DFT results

We ran ωB97M-V/SMD//B3LYP-D4 with no outer waters on Ru(C5H8NO2)(H2O)4²⁺ (aq) (octahedral, doublet, ligand bound by 1 amine N and 1 carboxyl O; ligand, in any protonation state: L-prolinate) and found that its Wiberg bond order from Ru to the ligand's carboxyl O is 0.57, its Wiberg bond order from Ru to the ligand's amine N is 0.49, its lowest Wiberg bond order from Ru to water is 0.26 and its highest Wiberg bond order from Ru to water is 0.38.
We ran ωB97M-V/SMD//B3LYP-D4 with no outer waters on [Ru(C4H5NO4)(H2O)3]⁺ in aqueous solution (octahedral, doublet, ligand bound by 1 amine N and 2 carboxyl O; ligand, in any protonation state: iminodiacetate) and found that its Wiberg bond order from Ru to the ligand's carboxyl O is 0.53, its Wiberg bond order from Ru to the ligand's amine N is 0.47, its lowest Wiberg bond order from Ru to water is 0.26 and its highest Wiberg bond order from Ru to water is 0.32.